| Formula | Symmetry | Functional | E_f [eV/atom] |
|---|---|---|---|
| HgTeS3 | R3c | r²SCAN | 0.01 |
| Li2CaF4 | I422 | r²SCAN+rVV10 | -3.51 |
| WBeB | P-62m | r²SCAN | -0.29 |
| Zr2AuIn2 | P-4m2 | r²SCAN | -0.47 |
| Ba2SiSb6 | C2/m | r²SCAN | -0.41 |
| SrGeO2 | Cmcm | r²SCAN | -2.15 |
| Ca2Bi2SiO4(PO4)2 | P1 | r²SCAN+rVV10 | -2.54 |
| ArSe2 | P2 | r²SCAN+rVV10 | -0.03 |
| NiTiMoO6 | Cm | r²SCAN+U | -2.15 |
| BaSrAg2Bi2 | Pnnm | r²SCAN+rVV10 | -0.74 |
| Rh4TcO8 | R-3m | r²SCAN | -0.81 |
| Ga2AlB3 | P-3 | r²SCAN | 0.06 |